Calculated properties

Within DFT-r2SCAN, NbVRu3Ge2 (space group #160) (1 + 1 superlattice) (remark: doubtful: the cells may differ in a second way, such as a distortion that only some of them made, so their differences needn't come from the stated change) is found to have a mean distance from V to its 11 nearest neighbours of 2.729 Å and a mean distance from Nb to its 11 nearest neighbours of 2.795 Å.